DFT results

According to ωB97M-V//r2SCAN+rVV10, thiophene adsorbed on amorphous Al2O3 with 7.2 OH/nm² (1.11 nm² cell) (remark: not checked against measurements; includes a surface proton's move; one patch of a glass that a learned potential made; the slab has a lower form) has an energy of molecular adsorption, with negative values meaning bound of -0.77 eV.